Computed values

m-hafnium dioxide, Cu interstitial neighboring Sr replacing Hf, charge +2, spin 1/2, about C1 symmetry, nucleus: Hf with 7 O at 2.01 to 2.33 Å, 2.08 Å from the atom with the most spin / PBEsol on HSE06 geometries / net unpaired spin inside the atomic Voronoi polyhedron: -0.009 electrons